Computed values

[r2SCAN+rVV10+SOC] Ta₂PtPd₄ in C2/m, #12, (100) facet, film 4.4 angstroms in thickness (remark: doubtful): density of states N(E) averaged over approximately E_F ± 0.2 eV = 0.583 states/eV per atom
[HISS] VW₂GeSi₅ in Fmm2, #42: density of states N(E) averaged over approximately E_F ± 0.2 eV = 0.249 states/eV per atom
[DFT-r2SCAN] Ca4Pt3 in R-3m, (10-11) surface, 12.4 Å film: density of states N(E) averaged over approximately E_F ± 0.2 eV = 0.423 states/eV per atom
[DFT-PBEsol] Sc₃PTe in P2₁/m, #11: density of states N(E) averaged over approximately E_F ± 0.2 eV = 0.866 states/eV per atom, Voigt–Reuss–Hill shear modulus = 43.93 GPa, isotropic Young's modulus in the Voigt–Reuss–Hill (VRH) scheme = 112.0 GPa, Poisson's ratio (Voigt–Reuss–Hill average) = 0.275, longitudinal sound velocity v_l (polycrystalline) = 5.519 km/s, isotropic aggregate V_S = 3.074 km/s
[DFT-HSE06] TiRhGe in P6₃/mmc, #194, (101̄0) facet, film 11.2 angstroms in thickness: density of states N(E) averaged over approximately E_F ± 0.2 eV = 0.492 states/eV per atom
[WC] Zr₄N₅, (100) film, approximately 11 Å thick, with P on the outermost N sites: density of states N(E) averaged over approximately E_F ± 0.2 eV = 0.164 states/eV per atom
[DFT-HSE06] Nb4Au in C2/m, (001) surface, 16.2 Å film: density of states N(E) averaged over approximately E_F ± 0.2 eV = 0.726 states/eV per atom
[HISS] ZrNb₂C₂, (100) film, thickness t ≈ 10 Å (ordered-cell indices), B substitution at the outermost C sites: density of states N(E) averaged over approximately E_F ± 0.2 eV = 0.306 states/eV per atom
[DFT-r2SCAN] RhTeS₂ in R3̄m, #166, (112̄0) facet, film 5.3 angstroms in thickness: density of states N(E) averaged over approximately E_F ± 0.2 eV = 0.545 states/eV per atom
[DFT-HSE06] V5Cu in Cmmm: density of states N(E) averaged over approximately E_F ± 0.2 eV = 0.796 states/eV per atom
[DFT-PBEsol] barium monosilicide in Pnma, #62, (010) facet, film 6.1 angstroms in thickness: density of states N(E) averaged over approximately E_F ± 0.2 eV = 1.026 states/eV per atom
[rev-vdW-DF2] Ta₂Al in I4₁/amd, #141, (001) facet, film 6.5 angstroms in thickness: density of states N(E) averaged over approximately E_F ± 0.2 eV = 0.780 states/eV per atom
[HSE12s] CoNi₂Al₂, (10-11) film, film thickness ~9 Å, plane indexed on the ordered lattice: density of states N(E) averaged over approximately E_F ± 0.2 eV = 0.190 states/eV per atom, largest local spin magnetic moment μ_spin = 1.804 μ_B
[DFT (LDA)] Mn₅Rh in P6̄2m, #189, (101̄0) facet, film 15.1 angstroms in thickness (remark: doubtful: the cells may be in different spin or electronic states, so their differences needn't come from the stated change): density of states N(E) averaged over approximately E_F ± 0.2 eV = 1.313 states/eV per atom
[DFT-PBEsol] BaIrRh₂In₄ in R3̄m, #166, (101̄0) facet, film 6.5 angstroms in thickness: density of states N(E) averaged over approximately E_F ± 0.2 eV = 0.723 states/eV per atom
[DFT-r2SCAN] Mg₂Sc₆N in Fm3̄m, #225: density of states N(E) averaged over approximately E_F ± 0.2 eV = 0.802 states/eV per atom
[DFT (LDA)] Zr4GaPN2 in P-6m2, (11-20) surface, 6.6 Å film: density of states N(E) averaged over approximately E_F ± 0.2 eV = 0.564 states/eV per atom
[DFT-r2SCAN] TiNiSi in P6̄2m, #189: density of states N(E) averaged over approximately E_F ± 0.2 eV = 0.581 states/eV per atom
[DFT-PBEsol] CaLa₄Ag₅ in P4/mmm, #123, (110) facet, film 10.5 angstroms in thickness: density of states N(E) averaged over approximately E_F ± 0.2 eV = 1.023 states/eV per atom
[DFT (LDA)] CoFe in Pm-3m, (110) surface, 9.9 Å film: density of states N(E) averaged over approximately E_F ± 0.2 eV = 0.766 states/eV per atom, DOS spin polarization near E_F = -53.69 %, largest local spin magnetic moment μ_spin = 2.777 μ_B, magnetocrystalline anisotropy energy (positive for an easy axis) = 0.037 meV per atom, MCA energy per film area (positive: easy axis, negative: easy plane) = 0.544 mJ/m², element-resolved orbital moment for the most magnetic element = 0.063 μ_B
[SCAN+rVV10] Mg2ZrTi in P4mm, (110) surface, 4.2 Å film: density of states N(E) averaged over approximately E_F ± 0.2 eV = 1.162 states/eV per atom
[HSE12] RhPdZnGa in P4mm, (110) surface, 8.6 Å film: density of states N(E) averaged over approximately E_F ± 0.2 eV = 0.244 states/eV per atom
[DFT-HSE06] IrCu in P4/nmm, #129, (001) facet, film 14.0 angstroms in thickness: density of states N(E) averaged over approximately E_F ± 0.2 eV = 0.798 states/eV per atom
[HISS] Nb₂MoCo in Fm3̄m, #225: density of states N(E) averaged over approximately E_F ± 0.2 eV = 0.484 states/eV per atom, DOS spin polarization near E_F = 42.98 %, largest local spin magnetic moment μ_spin = 1.834 μ_B